DFT results

orthorhombic Ba3CF7O3Sc in No. 63, (0 1 0) face, half a plane of F termination above C, from the bulk band edges by r²SCAN => CBM depth below vacuum 2.4 eV
C28H28Br2Cd2N4O10 in P-1, (101) surface, ending in half a plane of H over H, O, H, half a plane of H and 2 H, from the bulk band edges by r2SCAN+rVV10 => CBM depth below vacuum 2.7 eV
Ba3AgUS6 in R-3c, (01-12) surface, ending in half a plane of BaAg over S, from the bulk band edges by r2SCAN+rVV10 => CBM depth below vacuum 2.3 eV
tetragonal Hf7O16Zr in No. 119, (1 0 1) face, 2 O termination above 2 O and Hf3Zr, from the bulk band edges by r²SCAN => CBM depth below vacuum 2.4 eV
Au2O3 in Fdd2, (010) surface, ending in O over Au, from the bulk band edges by r²SCAN => CBM depth below vacuum 5.4 eV
orthorhombic BiLa3O7 in No. 63, (0 1 1) face, O termination above 2 O, from the bulk band edges by HSE06 => CBM depth below vacuum 3.8 eV
rhombohedral AsSiTe3 in No. 148, (10-17) face, Te termination above Te (out of SiTe), Si (out of SiTe), As, Te and Te, from the bulk band edges by r2SCAN+rVV10 => CBM depth below vacuum 4.1 eV
RbGdSe2 in R-3m, (0001) surface, ending in half a plane of Rb over Se, from the bulk band edges by r2SCAN+rVV10 => CBM depth below vacuum -0.4 eV
wurtzite cadmium(II) selenide, (10-10) face, CdSe termination above CdSe, from the bulk band edges by HSE06 => CBM depth below vacuum 4.7 eV [measured: CdSe (wurtzite, P63mc): electron affinity 4.95 eV (300 K)]
RbSb2(PO4)(SO4)2 in P-1, (001) surface, ending in half a plane of O over S, 2 O, half a plane of O and Rb, from the bulk band edges by r²SCAN => CBM depth below vacuum 3.6 eV
pseudowollastonite (monocalcium silicate) in No. 15, (1 1 2) face, O (out of SiO4) termination above Ca (out of CaSi), O, half a plane of Ca2Si2O4, O, O, Si (out of CaSi), CaO2, SiO3 (out of SiO4) and Ca2SiO2, from the bulk band edges by r²SCAN => CBM depth below vacuum 2.0 eV
orthorhombic CoO4PdZn in No. 74, (1 0 1) face, half a plane of Co termination above Zn, from the bulk band edges by r²SCAN => CBM depth below vacuum 4.1 eV
monoclinic CdHg2S3 in No. 9, (0 1 0) face, Hg2S2 termination above HgCdS2, from the bulk band edges by HSE06 => CBM depth below vacuum 5.4 eV
cubic BFH4NO4P in No. 198, (1 1 0) face, H termination above H, half a plane of N2O2, 3 H and NH2BPO2F, from the bulk band edges by r²SCAN => CBM depth below vacuum 1.3 eV
monoclinic nickel(II) perrhenate in No. 12, (0 0 1) face, O termination above Re, from the bulk band edges by r2SCAN+U+rVV10 => CBM depth below vacuum 5.0 eV
quadruple perovskite Cu3Fe4LaO12, (1 0 0) face, half a plane of Fe termination above 2 O, from the bulk band edges by HSE06 => CBM depth below vacuum 5.1 eV